Computed values

formula, case, method, mean Os=O distance [Å], average osmium–hydroxide bond distance [Å], mean number of solute–H···OH₂ hydrogen bonds to the outer waters, avg. no. of H-bonds accepted from outer H₂O
aqueous [OsO4(OH)]⁻, "trigonal bipyramidal, singlet", B3LYP-D4/C-PCM with 12 explicit outer waters, 1.724, 2.192, 0.7, 3.7